First-principles data

Calculations on orthorhombic BaSnZr₂O₆ (space group Pmm2) ((010)-plane biaxial strain: -3.6%, cell clamped out of plane) with HSE06@PBE yield a calculated minimum direct band gap of 4.185 eV.
With SevenNet-l3i5+D3(BJ) (machine-learned potential), we obtain for MgZn3S4 (space group Pm) (Pm order with 33% unlike pairs) a ΔEf of -1.02 eV/atom.